the gas-phase dissociative electron attachment e⁻ + GeMe3(dmp) → GeMe2(dmp)⁻ + CH3, dmp: 3-dimethylaminopropyl
functional: PBE0-D3(BJ)//ωB97X-D3(BJ)
remark: not checked against measurements
thermochemical threshold energy at 0 K: 2.14 eV

fragmentation of adsorbed Al(CH₃)F into AlF and CH₃ adspecies on Al-terminated Ni₂Al₃(101̄1)
functional: harmonic transition-state theory on optB88-vdW//rev-vdW-DF2
remark: the same calculation in rev-vdW-DF2 missed its lab check on barriers; the barrier may be too low, as DFT didn't follow the whole path
log10 of the forward rate constant in s⁻¹ (200 °C): 7.8
log10 of the forward rate constant in s⁻¹ (300 °C): 8.7
log10 of the forward rate constant in s⁻¹ (400 °C): 9.3
log10 of the backward rate constant in s⁻¹ (300 °C, per site at unit coverages): 5.8

aqueous reaction in which H₂O₂ oxidizes SiH(OH)₂-H at its Si–H bond, one-step oxidation pathway at c_etchant = 1 M, model with 3 additional explicit H₂O
functional: ωB97M-V/SMD//B3LYP-D4
remark: this method missed its lab check; the change with temperature is unreliable
Gibbs energy barrier at 80 °C (largest rise from the reactants or any minimum reached first): 124.7 kJ/mol
log10 of the Eyring rate per bond in s⁻¹ (80 °C, 1 mol/L of etchant): -5.6

α-cristobalite SiO₂(101) surface with 4.9 single silanol groups/nm², reaction O-Si(NMe2)3* + NH3 → O-Si(NH2)(NMe2)2* + HNMe2 (co-reactant's ligand exchange; following O-H* + Si(NMe2)4 → O-Si(NMe2)3* + HNMe2; the grafted Si is bonded to one O of the surface), 1.63 nm² surface cell
functional: transition-state theory on HSE06-D3(BJ)//r²SCAN+rVV10
remark: r2SCAN+rVV10 missed its lab check on barriers; a higher saddle may lie on the way
log10 of the rate of crossing the barrier in s⁻¹ (from the gas at 1 Torr, per free site, 100 °C): -13.3
log10 of the rate of crossing the barrier in s⁻¹ (from the gas at 1 Torr, per free site, 200 °C): -10.4
log10 of the rate of crossing the barrier in s⁻¹ (from the gas at 1 Torr, per free site, 300 °C): -8.5
log10 of the rate of crossing the barrier in s⁻¹ (from the gas at 1 Torr, per free site, 400 °C): -7.2
log10 of the rate constant of crossing the barrier in s⁻¹ (from the adsorbed state, 100 °C): -11.5
log10 of the rate constant of crossing the barrier in s⁻¹ (from the adsorbed state, 200 °C): -6.9

gaseous ZrClI, name: chloroiodozirconium
functional: binary-encounter-Bethe (BEB) theory on G0W0 levels//ωB97X-D3(BJ)
remark: not checked against measurements
peak total electron-impact ionization cross section: 14.7 Å²
electron energy at the peak of the ionization cross section: 57 eV

H2O2 adsorbed on Ir(111) precovered with 1.9 (EtCp) per nm², 1.61 nm² cell
functional: rev-vdW-DF2
remark: this method missed its lab check on clean surfaces; the clean surface's cell may differ in width; it binds differently on the clean surface
change in adsorption energy from the clean surface (positive if weaker): -0.06 eV

an O vacancy with added H near the interface of amorphous HfO2 on amorphous Al2O3, 0.1 Å into the amorphous Al2O3 from interface 1
functional: TASK
remark: one site in one model; a metastable level in HSE06; the passivant doesn't stay bonded at the defect; its depth differs with its charge; the same calculation in HSE06 missed its lab check
transition level above valence band of amorphous HfO2 (+3/+2): 4.31 eV

β-Si3N4 [P63/m], Ag on Si's site, charge -2, spin 1/2, about Cs symmetry
functional: HSE06
net spin on all the Ag atoms: 0.42 electrons
net spin on all the N atoms: 0.55 electrons
net spin on all the Si atoms: 0.03 electrons

gaseous TeBr3, name: tellurium tribromide
functional: binary-encounter-Bethe (BEB) theory on G0W0 levels//ωB97X-D3(BJ)
remark: not checked against measurements
electron energy at the peak of the ionization cross section: 58 eV

amorphous Ga2O3, Ga atom (bonded to 5 O at 1.88 to 2.00 Å), defect-free, quenched sample 6
functional: r2SCAN
remark: such values missed their lab check; a learned potential made the glass
quadrupole coupling C_Q of ⁷¹Ga: 7.5 MHz
field-gradient asymmetry η: 0.63

bare monoclinic ZrO2(001), ordered monolayer of the sulfonic acid C6H6O3S (R-SO3H → RSO3* + H*, R = phenyl, H* on a surface anion)
functional: r²SCAN+rVV10 on rev-vdW-DF2 geometries
remark: this kind of calculation missed its lab check; at one density or more, includes a rearrangement of the surface
packing density with the lowest energy per molecule (out of 2.48 and 3.73): 2.48 molecules/nm²

V_S + 2H defect close to the a-HfO₂/1L-WS₂ interface, distance to interface 1 = 1.5 Å, in 1L-WS₂
functional: HSE06+D3(BJ)
remark: one site in one model; shallow levels aren't counted; the passivant doesn't stay bonded at the defect; its depth differs with its charge
stable charge with the Fermi level at the VBM of monolayer WS2: 2 e
stable charge with the Fermi level at the CBM of monolayer WS2: -1 e